Rb2LiVCl6 (C2/m, monoclinic) by r²SCAN+U -> effective density of valence states at 300 K 2.1e+20 per cm³, distance to the next valence band of its spin 0.01 eV, distance to the valence top of the other spin 0.81 eV
BaLu6Ge7O24 (P2_1/m, monoclinic) by r²SCAN -> distance to the next valence band 0.00 eV
Ca3Al2N4 (P2_12_12_1, orthorhombic) by r²SCAN -> electrons per atom (filled shells, Al 3p) 1.0, band centre from the valence band top (filled shells, Al 3p) -2.76 eV, electrons per atom (filled shells, N 2p) 4.7, band centre from the valence band top (filled shells, N 2p) -1.61 eV
SrPdSnGe2 (I4mm, tetragonal) by r²SCAN -> nearest neighbours (Pd–Ge) 2.53 Å, nearest neighbours (Pd–Sn) 2.65 Å, nearest neighbours (Sr–Sn) 3.46 Å
PbBiVO5 (P-1) by r²SCAN -> elastic constant (C44) 21.4 GPa, elastic constant (C55) 35.5 GPa, elastic constant (C66) 18.7 GPa, elastic constant (C14) -10.8 GPa, elastic constant (C15) -4.7 GPa, elastic constant (C16) 12.3 GPa
Cr2FeAl (Immm) by r²SCAN -> nearest neighbours (Cr–Cr) 2.48 Å, nearest neighbours (Fe–Al) 2.48 Å
Ba4YbMn3O12 (R-3m, rhombohedral) by r²SCAN+U -> calculated whole band gap of the insulating spin 3.00 eV
Ba3YIr2O9 (P-3m1) by r²SCAN -> mean spins with what they induce (Ir) 1.49 μB